{"compound": "amorphous oxide of Ga and Zn in the atomic ratio 1:5", "system": "Zn atom (with a share of the trapped electrons; neighbours O at 1.94, 2.10 and 2.13 Å; nearest metal Zn at 2.38 Å; 1.65 Å from the defect) at an O vacancy (charge 0; the missing O was bonded to 4 Zn; nearest metals Zn at 1.6 Å, Zn at 1.7 Å, Zn at 1.9 Å, Zn at 2.4 Å and Zn at 3.1 Å)", "method": "DFT (r2SCAN)", "remark": "such values missed their lab check; a learned potential made the glass", "⁶⁷Zn quadrupole coupling C_Q (eQV_zz/h) [MHz]": -24.3, "quadrupolar asymmetry parameter ηQ": 0.71}
{"compound": "amorphous oxide of In and Zn in the atomic ratio 1:2", "system": "Zn atom (bonded to 4 O; 2.89 Å from the defect) at an O vacancy (charge 0; the missing O was bonded to 2 In and 1 Zn; nearest metals In at 1.6 Å, Zn at 1.6 Å, In at 2.1 Å, Zn at 2.9 Å and Zn at 3.2 Å)", "method": "DFT (r2SCAN)", "remark": "such values missed their lab check; a learned potential made the glass", "⁶⁷Zn quadrupole coupling C_Q (eQV_zz/h) [MHz]": -19.6, "quadrupolar asymmetry parameter ηQ": 0.77}
{"compound": "amorphous Ga-Zn oxide (Ga:Zn = 1:2)", "system": "Zn atom (bonded to 4 O; 2.36 Å from the defect) at interstitial H (charge +1; as a hydroxyl; nearest metals Zn at 2.4 Å, Zn at 2.4 Å, Zn at 2.4 Å, Ga at 2.6 Å and Zn at 2.8 Å)", "method": "LAK on r2SCAN geometries", "remark": "such values missed their lab check; a learned potential made the glass; includes a lasting rearrangement of the glass", "⁶⁷Zn quadrupole coupling C_Q (eQV_zz/h) [MHz]": 33.3}
{"compound": "amorphous oxide of In and Zn in the atomic ratio 1:5", "system": "Zn atom (bonded to 4 O and 1 H; to 4 O without the defect; 1.93 Å from the defect) at an O vacancy holding one H (charge -1; as H on metal; the missing O was bonded to 1 In and 3 Zn; nearest metals Zn at 1.6 Å, Zn at 1.9 Å, In at 2.1 Å, Zn at 2.5 Å and Zn at 3.1 Å)", "method": "DFT (r2SCAN)", "remark": "such values missed their lab check; a learned potential made the glass; it may ionize in a larger cell; metals trap two of the electrons, and in HSE06 such forms are almost never as stable as charge +1; the sign means little, as η is near 1", "⁶⁷Zn quadrupole coupling C_Q (eQV_zz/h) [MHz]": -22.7, "quadrupolar asymmetry parameter ηQ": 0.94}
{"compound": "amorphous indium gallium zinc oxide with an atomic ratio of In:Ga:Zn = 1:3:6", "system": "Zn atom (neighbours O at 1.95, 2.11 and 2.23 Å; H at 1.73 Å; nearest metal Zn at 2.67 Å; 1.66 Å from the defect) at an O vacancy with one H 2.3 Å away (charge -1; as H on metal; the missing O was bonded to 1 Ga and 3 Zn; the metals nearest to the vacant site are Ga at 1.5 Å, Zn at 1.7 Å, Zn at 1.7 Å, Zn at 2.6 Å and In at 3.4 Å)", "method": "LAK on r2SCAN geometries", "remark": "such values missed their lab check; a learned potential made the glass; metals trap two of the electrons, and in HSE06 such forms are almost never as stable as charge +1", "⁶⁷Zn quadrupole coupling C_Q (eQV_zz/h) [MHz]": -8.9, "quadrupolar asymmetry parameter ηQ": 0.64}
{"compound": "amorphous In-Zn oxide (In:Zn = 1:3)", "system": "Zn atom (bonded to 5 O; 3.36 Å from the defect) at an O vacancy holding two H (charge 0; as two H on metals; the missing O was bonded to 3 In and 1 Zn; nearest metals In at 1.7 Å, Zn at 2.3 Å, In at 2.4 Å, In at 2.7 Å and In at 3.6 Å)", "method": "LAK on r2SCAN geometries", "remark": "such values missed their lab check; a learned potential made the glass", "⁶⁷Zn quadrupole coupling C_Q (eQV_zz/h) [MHz]": 24.5}
{"compound": "low-density amorphous InGaZnO4 (4.75 g/cm³)", "system": "Zn atom (bonded to 3 O; 3.61 Å from the defect) at an O vacancy with one H 4.3 Å away (charge +1; as H on metal; the missing O was bonded to 2 In and 1 Ga; the metals nearest to the vacant site are Ga at 1.9 Å, In at 2.4 Å, In at 2.9 Å, Zn at 3.3 Å and Zn at 4.0 Å)", "method": "HSE06 on r2SCAN geometries", "remark": "such values missed their lab check; a learned potential made the glass", "⁶⁷Zn quadrupole coupling C_Q (eQV_zz/h) [MHz]": 48.9}
{"compound": "amorphous oxide of Ga and Zn in the atomic ratio 1:1", "system": "Zn atom (bonded to 4 O; to 5 O without the defect; 2.28 Å from the defect) at an O vacancy (charge +2; the missing O was bonded to 2 Ga and 2 Zn; nearest metals Ga at 1.9 Å, Zn at 2.2 Å, Zn at 2.3 Å, Ga at 3.3 Å and Zn at 3.6 Å)", "method": "HSE06 on r2SCAN geometries", "remark": "such values missed their lab check; a learned potential made the glass; includes a lasting rearrangement of the glass", "⁶⁷Zn quadrupole coupling C_Q (eQV_zz/h) [MHz]": 18.4}